First-principles data

formula & space group & system & method & ΔE relative to the P1 ordered structure (71% unlike pairs) [meV atom⁻¹] \\
\hline
Y2Ga2AlInN6 & P1 & P1 order with 43% unlike pairs & r2SCAN+D3(BJ)-ATM & 0.639 \\